Computed values

According to PBE, Pb substituting for Li in Na2Li2Ba3SrH12 (P-4m2) (1 in 4) has a substitutional energy of 4.25 eV.
According to PET-OMAD-S (machine-learned potential), the Mg$_{\mathrm{Si}}$ defect (next to 3 C) in Si$_3$C (R3m) (sublattice concentration 1/21) has a substitutional energy of -0.41 eV.
According to PBEsol, Ge substituting for P (next to 3 Al and 1 Ga) in Ga2AlP2As (P3m1) (1 in 8) (remark: doubtful: it includes the strain energy of another functional's geometry) has a substitutional energy of 1.95 eV.
According to r2SCAN+rVV10, the Ga$_{\mathrm{Sn}}$ defect in SnSiC$_2$ (I$\bar{4}$2d) (sublattice concentration 1/8) (remark: doubtful: it includes the strain energy of another functional's geometry) has a substitutional energy of 0.42 eV.
According to r²SCAN, Ti substituting for Nb (site 2 of 4) in Nb2AsP (P1) (1 in 12) has a substitutional energy of -0.01 eV.
According to SevenNet-l3i5+D3(BJ) (machine-learned potential), the Ge$_{\mathrm{Al}}$ defect in In$_2$AlN$_3$ (P3m1) (sublattice concentration 1/4) has a substitutional energy of 2.27 eV.
According to PBE, the Tl$_{\mathrm{Cd}}$ defect in cadmium aluminum oxide (CdAl$_2$O$_4$) (I4$_1$/amd) (sublattice concentration 1/4) has a substitutional energy of 2.26 eV.
According to optB88-vdW, the As$_{\mathrm{Te}}$ defect in HfSTe (P3m1) (sublattice concentration 1/9) (remark: doubtful: it includes the strain energy of another functional's geometry) has a substitutional energy of 0.74 eV.
At the PBEsol level, the C$_{\mathrm{Ge}}$ defect (site 3 of 6) in SiGe (P3m1) (sublattice concentration 1/18) (remark: doubtful: it includes the strain energy of another functional's geometry) shows a substitutional energy of 1.22 eV.
At the MACE-MPA-0 (machine-learned potential) level, the Si$_{\mathrm{As}}$ defect in thortveitite-type magnesium diarsenate (sublattice concentration 1/6) shows a substitutional energy of -3.67 eV.
According to PET-MAD-S 1.6 (machine-learned potential), the I$_{\mathrm{Se}}$ defect in CuRh$_2$Se$_4$ (I4$_1$/amd) (sublattice concentration 1/16) has a substitutional energy of 0.38 eV.
At the PET-MAD-S 1.6 (machine-learned potential) level, the B$_{\mathrm{C}}$ defect (site 2 of 2) in Si$_2$CGe (P3m1) (sublattice concentration 1/8) shows a substitutional energy of -0.62 eV.